RbInCrCl6 [C2] by r2SCAN+U+rVV10 -> In quadrupolar coupling constant CQ (absolute value) 75.0 MHz, max. NQR freq. (In) 11.8 MHz, principal EFG component Vzz at the Cr site -7.42 ×10²¹ V/m², asymmetry parameter of the electric field gradient at Cr 0.04, Cr quadrupolar coupling constant CQ (absolute value) 26.9 MHz, max. NQR freq. (Cr) 13.5 MHz
Cs3Cu3As2 [R-3m] by r2SCAN+rVV10 -> energy above the convex hull 12 meV atom⁻¹, cohesive energy Ec 2.98 eV/atom, ρ 5.21 g/cm³
BaScZn2 [P4/mmm] by r2SCAN -> average Bader volume per Ba atom 28.7 Å³, average Bader volume per Sc atom 13.2 Å³, average Bader volume per Zn atom 28.2 Å³
Ba8PdAgAu2 [P2/m] by r2SCAN -> N(EF) including spin-orbit coupling 0.79 per eV per atom
Cs3Al2F9 [P63/mmc] by r2SCAN -> principal EFG component Vzz at the Al site 0.88 ×10²¹ V/m², asymmetry parameter of the electric field gradient at Al 0.00, Al quadrupolar coupling constant CQ (absolute value) 3.10 MHz, max. NQR freq. (Al) 0.931 MHz
silicon(II) chloride (SiCl2) [Pnma] by r2SCAN+rVV10 -> electron m* (∥ b) 0.16 mₑ, effective mass of electrons along the crystallographic a axis 3.2 mₑ, c-axis electron effective mass 3.5 mₑ
Y3Ni2Zn4 [C2/m] by r2SCAN -> mean Bader charge on yttrium atoms 1.65 e, mean Bader charge on nickel atoms -1.09 e, mean Bader charge on zinc atoms -0.69 e
Ca3Mg4 [I4/mmm] by r2SCAN -> Drude plasma frequency 4.98 eV, r.m.s. Fermi speed 7.42 ×10⁵ m/s, ρλ 15.5 ×10⁻¹⁶ Ω m², lowest Drude plasma frequency 4.86 eV, ωp,max 5.04 eV, resistivity scaling figure of merit ρλ for the best axis 14.7 ×10⁻¹⁶ Ω m²
Sc5Zr2 [C2/c] by r2SCAN -> single-crystal elastic constant C44 38.4 GPa, single-crystal elastic constant C55 39.9 GPa, single-crystal elastic constant C66 35.0 GPa, single-crystal elastic constant C15 -2.2 GPa, single-crystal elastic constant C25 -3.7 GPa, single-crystal elastic constant C35 -1.1 GPa
HfCoIrGa [F-43m] by r2SCAN -> reflectivity (450 nm) 47 %, reflectivity (550 nm) 42 %, reflectivity (633 nm) 40 %, reflectivity (650 nm) 41 %
Hf4CoRu3 [Pmmm] by r2SCAN -> magnetic polarization J 0.11 T, spin polarization P at the Fermi energy 50 %
C16H20O3S [Cc] by r2SCAN+rVV10 -> principal EFG component Vzz at the S site -2.71 ×10²¹ V/m², asymmetry parameter of the electric field gradient at S 0.75, S quadrupolar coupling constant CQ (absolute value) 4.55 MHz, max. NQR freq. (S) 2.48 MHz
CaSn2P2 [R-3m] by r2SCAN+rVV10 -> volume-normalized absorption cross section of a small nanosphere in water (400–700 nm) 6.0 μm²/μm³, volume-normalized absorption cross section of a small nanosphere in water (700–1350 nm) 2.2 μm²/μm³
Hf2GeC MAX phase by r2SCAN -> principal EFG component Vzz at the Hf site 3.38 ×10²¹ V/m², asymmetry parameter of the electric field gradient at Hf 0.00, Hf quadrupolar coupling constant CQ (absolute value) 276 MHz, max. NQR freq. (Hf) 59.1 MHz, principal EFG component Vzz at the Ge site -20.1 ×10²¹ V/m², asymmetry parameter of the electric field gradient at Ge 0.00
BaLa2O4 [Fd-3m] by r2SCAN -> single-crystal elastic constant C11 116 GPa, single-crystal elastic constant C12 81.0 GPa, single-crystal elastic constant C44 37.5 GPa
ScCoIr2B [P4/mmm] by r2SCAN -> volume 13.3 A^3/atom
NaMg2InSe4 [I-42m] by HSE06 -> theoretical direct band gap 3.02 eV, bandgap calculated with spin–orbit coupling (SOC) 2.89 eV, theoretical lowest direct energy gap with spin–orbit effects 2.89 eV
BaSr2Ca6 [P42/mnm] by r2SCAN -> Sr quadrupolar coupling constant CQ (absolute value) 6.98 MHz, max. NQR freq. (Sr) 1.16 MHz
PmYbS3 [Cmcm] by r2SCAN -> absolute local spin moment on Yb with SOC included and the 4f moments of Pm omitted 0.63 μ_B
CaMnSb3 [Pbcm] by r2SCAN -> abs(m_spin) on Mn (SOC) 3.80 μ_B
C18H32MnN2O8P2 [P-1] by r2SCAN+rVV10 -> effective density of states for holes at T = 300 K 7.2e+20 cm^-3, energy separation to the next valence band of the same spin 0.33 eV, energy separation between the spin-up and spin-down valence-band maxima 2.48 eV
Sc2Ni3CuSi4 [P-4m2] by r2SCAN -> reflectivity (450 nm) 47 %, reflectivity (550 nm) 45 %, reflectivity (633 nm) 42 %, reflectivity (650 nm) 42 %
Tl3La2NpTe6 [C2/m] by r2SCAN+rVV10 -> volume 36.8 A^3/atom
Tm2Au [Pnma] by r2SCAN -> shear modulus μ 29.3 GPa, elastic modulus 77.7 GPa, Poisson's ratio (μ) 0.33, ρ 12 g/cm³, modulus of hydrostatic compression 74.6 GPa, universal elastic anisotropy (AU) 0.67